MoNi5 (P-62m, #189) | BEEF-vdW | volume: 11.7 Å³/atom
Rh4PtAl5 (P4/mmm, #123) | N12 | volume: 13.4 Å³/atom